Calculated properties

When the (001) surface of ZrCoGa2 (Cmcm) (9.5 Å film) is calculated with DFT (PBEsol), the surface energy σ is 2.05 J m-2. When the (100) surface of Nb3Al8 (C2/m) (9.2 Å film) is calculated with DFT (PBEsol), the surface energy σ is 2.06 J m-2. We ran HISS+SOC on a (100) slab of iridium palladium germanide (IrPdGe2) (No. 31) (thickness t = 5.4 Å) (remark: doubtful: it includes the strain energy of another functional's geometry) and found that its surface energy σ is 1.67 J m-2. We ran DFT (PBEsol) on a (010) slab of lanthanum aluminum germanide (La3Al4Ge2) (No. 12) (thickness t = 6.5 Å) and found that its surface energy σ is 1.25 J m-2. We ran MACE-MPA-0 (machine-learned potential) on a (11-20) slab of Ir-Co-Pt compound Ir2CoPt (No. 160) (thickness t = 6.7 Å) and found that its surface energy σ is 2.46 J m-2. When a (100) slab of Pt-Pd-Au compound PtPd6Au2 (No. 12) (thickness t = 4.2 Å) is calculated with HSE06 hybrid DFT (remark: doubtful: it includes the strain energy of another functional's geometry), the surface energy σ is 1.46 J m-2. We ran r2SCAN meta-GGA on a (101) slab of platinum telluride (PtTe) (No. 131) (thickness t = 10.2 Å) and found that its surface energy σ is 0.59 J m-2. When a (10-10) slab of titanium nickel silicide (TiNi2Si6) (No. 164) (thickness t = 6.4 Å) is calculated with PET-OMat-S (machine-learned potential), the surface energy σ is 1.41 J m-2. We ran r2SCAN+D4 on the (100) surface of CaO3 (Aea2) (11.3 Å film) (remark: doubtful: it includes the strain energy of another functional's geometry) and found that its surface energy σ is 0.73 J m-2. When a (10-10) slab of strontium cadmium oxide (Sr2CdO3) (No. 164) (thickness t = 15.4 Å) is calculated with DFT-LDA (remark: doubtful: it includes the strain energy of another functional's geometry), the surface energy σ is 1.38 J m-2. We ran HSE06 hybrid DFT on a (001) slab of Sc2NO (No. 15) (thickness t = 4.4 Å) (remark: doubtful: it includes the strain energy of another functional's geometry) and found that its surface energy σ is 1.33 J m-2. When a (010) slab of Ga6P5Sb (No. 8) (thickness t = 5.9 Å) is calculated with MACE-MPA-0+D3(BJ) (machine-learned potential), the surface energy σ is 0.99 J m-2.